Calculated properties

r2SCAN, from the Fermi surface run on MgAg3Al in P21/c finished: direction-averaged plasma frequency = 5.88 eV
r2SCAN, from the Fermi surface run on beta-Ti3Au in Pm-3n finished: direction-averaged plasma frequency = 2.56 eV
r2SCAN, from the Fermi surface run on Tc₂Si in Pnma, #62 finished: direction-averaged plasma frequency = 3.28 eV
r2SCAN+rVV10, from the Fermi surface run on Mg2Ni2Sn in Immm finished: direction-averaged plasma frequency = 5.12 eV
r2SCAN, from the Fermi surface run on Hf₃Ir in I4̄2m, #121 finished: direction-averaged plasma frequency = 1.79 eV
r2SCAN, from the Fermi surface run on TiV₃ in Cmmm, #65 finished: direction-averaged plasma frequency = 4.12 eV
r2SCAN+rVV10, from the Fermi surface run on Chevrel phase CaMo₆S₈ finished: direction-averaged plasma frequency = 1.60 eV
r2SCAN, from the Fermi surface run on CuBe₂ in Fddd, #70 finished: direction-averaged plasma frequency = 8.09 eV